With RPBE, we obtain for C at the Σ11 (332)[1-10] symmetric tilt grain boundary of fcc Cu (A = 1.20 nm² per solute) (remark: the same calculation in r2SCAN missed its lab check) a segregation energy from an interstitial site in bulk Cu (negative if bound) (most stable site) of -0.64 eV.